Simulation summary

Q: What does DFT-r2SCAN give for the point defect $\mathrm{Zn_{In}}$ in Mg$_2$InGa [P4/mmm] (25% Zn doping)?
A: The density of states N(E) averaged over approximately E$_F$ ± 0.4 eV is 0.315 states/eV per atom.

Task: estimate the DFT-r2SCAN result for the point defect $\mathrm{Cu_{Ru}}$ in TiRuFeAl [F$\bar{4}$3m] (substitution level 1/8) (remark: doubtful: the cells may be in different spin or electronic states, so their differences needn't come from the stated change).
Answer: density of states N(E) averaged over approximately E$_F$ ± 0.4 eV 0.656 states/eV per atom, spin polarisation of the electronic states near the Fermi level -50.06 %, net magnetic moment of the simulation cell (spin only) 5.478 μ_B and maximum local spin moment 1.357 μ_B

Q: What does DFT-HSE06 give for Li substituting for Ti (7-fold site) in Ti5Te4 [I4/m] (1 in 15)?
A: The density of states N(E) averaged over approximately E$_F$ ± 0.4 eV is 0.569 states/eV per atom.

Task: estimate the revTPSS result for Bi substituting for Ge (next to 1 Ge and 3 Sn) in Sn5Ge5Si2 [Pm] (1 in 10).
Answer: density of states N(E) averaged over approximately E$_F$ ± 0.4 eV 0.174 states/eV per atom

Task: estimate the r²SCAN+rVV10 result for the point defect $\mathrm{V_{Fe}}^{×}$ (8-fold site) in Fe$_3$Co$_4$Si [I4/mmm] (32-atom supercell).
Answer: density of states N(E) averaged over approximately E$_F$ ± 0.4 eV 0.303 states/eV per atom, spin polarisation of the electronic states near the Fermi level 9.56 %, net magnetic moment of the simulation cell (spin only) 56.1 μ_B and maximum local spin moment 3.090 μ_B

Q: What does DFT (LDA) give for the point defect $\mathrm{Al_{Zn}}$ in MgSc$_2$Zn [P4mm] (substitution level 1/8)?
A: The density of states N(E) averaged over approximately E$_F$ ± 0.4 eV is 0.976 states/eV per atom.

Q: What does DFT-PBEsol give for Si27PC4 [P1] (far pair) (remark: doubtful: the cells may differ in a second way, such as a distortion that only some of them made, so their differences needn't come from the stated change)?
A: The density of states N(E) averaged over approximately E$_F$ ± 0.4 eV is 0.101 states/eV per atom and the pairwise interaction energy ΔE$_{int}$ (positive = repulsive) is 0.465 eV.

Q: What does rev-vdW-DF2 give for the point defect $\mathrm{In_{Sn}}$ (next to 6 S) in NbSn$_2$S$_5$Se [P1] (substitution level 1/8)?
A: The density of states N(E) averaged over approximately E$_F$ ± 0.4 eV is 0.242 states/eV per atom.

Task: estimate the DFT-PBEsol result for the point defect $\mathrm{V_{B}}^{×}$ in BaIr$_2$B$_2$ [I4/mmm] (25-atom supercell).
Answer: density of states N(E) averaged over approximately E$_F$ ± 0.4 eV 0.395 states/eV per atom

Q: What does v2-sregTM give for the point defect $\mathrm{Al_{Co}}$ (6-fold site) in Hf$_4$Co$_7$Si$_6$ [Im$\bar{3}$m] (substitution level 1/14)?
A: The density of states N(E) averaged over approximately E$_F$ ± 0.4 eV is 0.588 states/eV per atom.

Q: What does DFT-r2SCAN give for HfZrTaS$_6$ [P312]?
A: The density of states N(E) averaged over approximately E$_F$ ± 0.4 eV is 0.396 states/eV per atom.

Q: What does DFT-PBEsol give for Si substituting for Ga in In2GaAs2Sb [P-3m1] (1 in 4)?
A: The density of states N(E) averaged over approximately E$_F$ ± 0.4 eV is 0.458 states/eV per atom.

Q: What does DFT-PBEsol give for MoPt$_6$Ni$_5$ [Cmmm]?
A: The density of states N(E) averaged over approximately E$_F$ ± 0.4 eV is 1.233 states/eV per atom, the spin polarisation of the electronic states near the Fermi level is -21.55 % and the maximum local spin moment is 0.508 μ_B.

Task: estimate the BEEF-vdW result for the point defect $\mathrm{V_{Ir}}^{×}$ (site 3 of 4) in Sc$_2$ZrIr$_9$ [P4/mmm] (24-atom supercell).
Answer: density of states N(E) averaged over approximately E$_F$ ± 0.4 eV 0.888 states/eV per atom

Q: What does vdW-DF-cx give for the point defect $\mathrm{Zn_{Ag}}$ in CaAg$_2$In$_5$ [Immm] (substitution level 1/6)?
A: The density of states N(E) averaged over approximately E$_F$ ± 0.4 eV is 0.326 states/eV per atom.

Q: What does DFT-HSE06 give for Zn$_7$Ga$_3$ [P$\bar{1}$]?
A: The density of states N(E) averaged over approximately E$_F$ ± 0.4 eV is 0.222 states/eV per atom.

Task: estimate the DFT (LDA) result for the point defect $\mathrm{In_{Al}}$ in Sc$_2$Al [P6$_3$/mmc] (8.33% In doping).
Answer: density of states N(E) averaged over approximately E$_F$ ± 0.4 eV 1.163 states/eV per atom

Q: What does DFT-PBEsol give for AgCuO2 [P63/mmc]?
A: The density of states N(E) averaged over approximately E$_F$ ± 0.4 eV is 0.599 states/eV per atom, the spin polarisation of the electronic states near the Fermi level is 13.99 % and the maximum local spin moment is 0.683 μ_B.

Task: estimate the DFT-r2SCAN result for Au$_3$Ag$_7$In$_2$ [P2/m].
Answer: density of states N(E) averaged over approximately E$_F$ ± 0.4 eV 0.297 states/eV per atom

Task: estimate the DFT-PBEsol result for the point defect $\mathrm{V_{Cr}}^{×}$ (site 2 of 3) in NbCrCo [Amm2] (36-atom supercell).
Answer: density of states N(E) averaged over approximately E$_F$ ± 0.4 eV 1.236 states/eV per atom

Q: What does mBEEF give for the point defect $\mathrm{Hf_{Nb}}$ (next to 8 Nb) in Nb$_3$Ru [Fm$\bar{3}$m] (substitution level 1/24) (remark: doubtful: the k-mesh, or the interpolation on it, may be too coarse)?
A: The density of states N(E) averaged over approximately E$_F$ ± 0.4 eV is 0.640 states/eV per atom.

Task: estimate the optB88-vdW result for Ca2Cu3ZnGa4 [P-4m2].
Answer: density of states N(E) averaged over approximately E$_F$ ± 0.4 eV 0.428 states/eV per atom

Q: What does DFT-PBEsol give for Hf$_3$Nb$_3$SnSi [R$\bar{3}$]?
A: The density of states N(E) averaged over approximately E$_F$ ± 0.4 eV is 0.988 states/eV per atom and the E$_{mix}$ (ref. Hf$_3$Nb$_3$Si$_2$ and Hf$_3$Nb$_3$Sn$_2$, both R$\bar{3}$) is 16.99 meV per atom.

Task: estimate the AM05 result for the point defect $\mathrm{V_{Cu}}^{×}$ in CuFe$_2$S$_3$ [Pnma] (24-atom supercell).
Answer: density of states N(E) averaged over approximately E$_F$ ± 0.4 eV 0.745 states/eV per atom, net magnetic moment of the simulation cell (spin only) 0.011 μ_B and maximum local spin moment 0.089 μ_B

Q: What does DFT-HSE06 give for substitutional vanadium on the Mo site (14-fold site) in Ta$_2$Mo$_3$ [I4/mmm] (substitution level 1/15)?
A: The density of states N(E) averaged over approximately E$_F$ ± 0.4 eV is 0.547 states/eV per atom.

Q: What does DFT-PBEsol give for the point defect $\mathrm{Pt_{i}}^{×}$ in BaPt$_2$Zn$_2$ [I4/mmm] (25-atom supercell)?
A: The density of states N(E) averaged over approximately E$_F$ ± 0.4 eV is 0.361 states/eV per atom.

Task: estimate the DFT-HSE06 result for the point defect $\mathrm{Al_{W}}$ in WP$_2$ [Cmc2$_1$] (8.33% Al doping).
Answer: density of states N(E) averaged over approximately E$_F$ ± 0.4 eV 0.139 states/eV per atom

Q: What does DFT-PBEsol give for the point defect $\mathrm{Si_{Ge}}$ in Ti$_2$GeN [R$\bar{3}$m] (substitution level 1/7)?
A: The density of states N(E) averaged over approximately E$_F$ ± 0.4 eV is 0.654 states/eV per atom.

Q: What does DFT-HSE06 give for Ba$_2$SnBiO$_6$ [Fm$\bar{3}$m]?
A: The density of states N(E) averaged over approximately E$_F$ ± 0.4 eV is 0.096 states/eV per atom.

Task: estimate the rVV10 result for a neutral vanadium-on-Mo antisite defect (next to 6 Te) in Mo$_2$V$_2$S$_5$Te$_3$ [P3m1] (36-atom supercell).
Answer: density of states N(E) averaged over approximately E$_F$ ± 0.4 eV 0.490 states/eV per atom, spin polarisation of the electronic states near the Fermi level -20.60 %, net magnetic moment of the simulation cell (spin only) 5.412 μ_B and maximum local spin moment 0.732 μ_B

Q: What does DFT-HSE06 give for NbMo$_2$Pt [P4$_2$/mmc]?
A: The density of states N(E) averaged over approximately E$_F$ ± 0.4 eV is 0.892 states/eV per atom.

Q: What does optB88-vdW give for ZrTaSe$_2$Te$_2$ [P$\bar{3}$m1]?
A: The density of states N(E) averaged over approximately E$_F$ ± 0.4 eV is 0.399 states/eV per atom.